Computed values

* FePt₆Ag (P4/mmm, tetragonal): r2SCAN field gradient Vzz (Fe) -0.42 ×10²¹ V/m², field gradient's asymmetry (Fe) 0.00, field gradient Vzz (Ag) 1.79 ×10²¹ V/m², field gradient's asymmetry (Ag) 0.00
* Hg₃SiO₂F₆ (P3̄m1, trigonal): r²SCAN+rVV10 shifted to the HSE06 gap refractive index at long wavelengths 1.72, electronic permittivity 2.95, refractive index at 589 nm 1.75, birefringence at long wavelengths 0.158, birefringence at 589 nm 0.174, Abbe number 33